Calculated properties

| Formula | Symmetry | Case | Method | Remark | Lattice thermal conductivity at 200 K [W/(m K)] | Lattice thermal conductivity at 400 K [W/(m K)] | Lattice thermal conductivity at 600 K [W/(m K)] |
|---|---|---|---|---|---|---|---|
| ZnInGaO4 | R3m | As on O's site, ordered model, (1 Ga + 3 Zn)-coordinated O site, charge -1, no free-carrier scattering, 1e20 defects/cm³, averaged over directions | HSE06 (partly with r2SCAN force constants) + T-matrix and Boltzmann transport | the same calculation in r2SCAN missed its lab check on dopants that give free carriers; the defect's scattering is probably a little low; the change in the bonds probably reaches beyond the atoms calculated; the real, disordered material conducts heat much less well | 26.7 | 12.9 | 8.70 |